Simulation summary

Calculations on Ba$_{4}$Ti$_{3}$O$_{10}$ (barium titanium oxide) (space group I4/mmm) with DFT (r2SCAN) yield an average volume per atom of 13.8 Å³/atom.